Simulation summary

Task: estimate the PBEsol (partly with r2SCAN force constants) + T-matrix and Boltzmann transport result for Li on the C site in 3C-SiC (charge +1, 2 unpaired electrons, Li relaxed off the site, like an interstitial beside a vacancy, no free-carrier scattering, 1e20 defects/cm³) (remark: the same calculation in r2SCAN missed its lab check on dopants that give free carriers; the defect's scattering is probably a little low; leaves out scattering by the defect's spin or reorientation; may not be converged in the phonon mesh; from a small supercell, whose images affect the defect strongly; rough, as an atom is too loosely held to be harmonic; sensitive to a small gap between the defect's levels).
Answer: lattice thermal conductivity (T = 300 K, boundary mean free path Λ_b = 20 nm) 25.9 W m-1 K-1, lattice thermal conductivity (T = 300 K, boundary mean free path Λ_b = 100 nm) 48.6 W m-1 K-1 and lattice thermal conductivity (T = 300 K, boundary mean free path Λ_b = 1000 nm) 64.2 W m-1 K-1